Simulation summary

HfN (hafnium nitride) [Fm-3m], vacancy-assisted bismuth migration, replacing hafnium, with a hafnium-site vacancy as its partner by DFT-r2SCAN -> Bader charge of Bi (at the transition state) 0.54 e, magnetic moment of Bi (at the transition state) 0 μB, relaxation volume (at the transition state) 16.9 Å³, shortest Bi-N distance (at the transition state) 2.28 Å, shortest Bi-Hf distance (at the transition state) 2.70 Å
NbN [P-6m2], Bi migration by the vacancy mechanism, on Nb's site, paired with a vacancy of Nb by DFT-r2SCAN -> Bader charge of Bi (at the transition state) 1.05 e, magnetic moment of Bi (at the transition state) 0.01 μB, relaxation volume (at the transition state) 6.9 Å³, shortest Bi-N distance (at the transition state) 2.30 Å, shortest Bi-Nb distance (at the transition state) 2.85 Å